Compound	System	Method	Remark	Result
amorphous InGaZnO_x (In/Ga/Zn molar ratio 1/2/1)	O atom (neighbours Ga at 1.81 Å (which has 4 O), Ga at 1.85 Å (4 O), Zn at 1.98 Å (4 O)), quenched sample #5, defects: none, rearranged to lower energy, broadening: 1 eV, energy calibration: measured ZnO peak	LAK with a full core hole on r2SCAN geometries	not checked against measurements; a learned potential made the glass	oxygen K-edge photoabsorption cross section at peak 1 of 3 1.09 Mb; oxygen K-edge photoabsorption cross section at peak 2 of 3 0.86 Mb; O K-edge NEXAFS cross section at the 3rd of 3 maxima 0.46 Mb
amorphous InGaZnO4 (cooled at 3 K/ps)	O atom (neighbours Ga at 1.85 Å (which has 4 O), In at 2.02 Å (5 O), In at 2.13 Å (5 O)), defect-free, quenched sample 8, 1 eV broadening, energy scale calibrated to ZnO's measured peak	r2SCAN with a full core hole	not checked against measurements; a learned potential made the glass	oxygen K-edge photoabsorption cross section at peak 1 of 2 1.06 Mb; oxygen K-edge photoabsorption cross section at peak 2 of 2 0.93 Mb
amorphous InGaZnO_x (In/Ga/Zn molar ratio 2/1/3)	O atom (neighbours Zn at 1.90 Å (which has 4 O), Zn at 1.98 Å (4 O), Zn at 2.00 Å (4 O), Ga at 2.11 Å (5 O)), defect-free quenched configuration #3, spectral broadening 1 eV, measured ZnO peak used as the energy calibration standard	r2SCAN with a full core hole	not checked against measurements; a learned potential made the glass	oxygen K-edge photoabsorption cross section at peak 1 of 3 0.93 Mb; oxygen K-edge photoabsorption cross section at peak 2 of 3 0.89 Mb; O K-edge NEXAFS cross section at the 3rd of 3 maxima 0.47 Mb
amorphous In-Ga-Zn oxide (In:Ga:Zn = 5:1:3)	O atom (of a hydroxyl; neighbours Ga at 1.87 Å (which has 4 O), In at 2.18 Å (5 O); H at 0.990 Å; 0.99 Å from the defect) at interstitial H (charge +1; as a hydroxyl; nearest metals In at 2.5 Å, Ga at 2.5 Å, Zn at 2.9 Å, In at 2.9 Å and In at 3.1 Å), 1 eV broadening, energy scale calibrated to ZnO's measured peak	LAK with a full core hole on r2SCAN geometries	not checked against measurements; a learned potential made the glass; includes a lasting rearrangement of the glass	oxygen K-edge photoabsorption cross section at peak 1 of 3 1.15 Mb; oxygen K-edge photoabsorption cross section at peak 2 of 3 0.93 Mb; O K-edge NEXAFS cross section at the 3rd of 3 maxima 0.53 Mb